Computed values

Task: estimate the PBEsol result for cubic Sr2AgBi [Fm-3m].
Answer: relative energy E_rel vs. the P4/mmm (form 1) polymorph -100.2 meV per atom